Computed values

Compound	Symmetry	Functional	G [GPa]	Tensile modulus [GPa]
In$_2$SiTe$_6$	C2/c	r2SCAN+rVV10	11	26
MgFeAl$_6$Si$_2$O$_{12}$(BO$_3$)$_2$	Pmc2$_1$	r2SCAN+U	85	215
CuNiS$_2$	Cmc2$_1$	r2SCAN	23	64
TiMnAs$_2$	P$\bar{3}$m1	r2SCAN	63	153
Nb5Si3B	P63/mcm	r2SCAN	136	336
Al$_2$Te$_4$O$_{11}$	P2$_1$/c	r2SCAN	42	103
CaNi$_4$Sb$_2$	I4/mcm	r2SCAN	35	95
PrAgZn	Imm2	r2SCAN	16	45